Q: What does PBE0-D3(BJ)/SMD//B3LYP-D4 with no outer waters give for the aqueous conversion of [InCl2(OH)(H2O)3] (octahedral, singlet) to [InCl2(OH)(H2O)] (tetrahedral, singlet) (water in the balanced reaction taken as liquid) (remark: not checked against measurements)?
A: The standard Gibbs energy change at 25 °C is -3.4 kJ/mol.

Q: What does rev-vdW-DF2 give for Mo(NH2)(HF) adsorbed on Mo/N-terminated β-Mo2N(001) (remark: some starts fell apart, so it may be short-lived)?
A: The net Bader charge on the adsorbate is -0.05 e, the work function change on adsorption (one adsorbate per 1.08 nm²) is -0.25 eV and the highest harmonic wavenumber of the adsorbate is 3399 cm-1.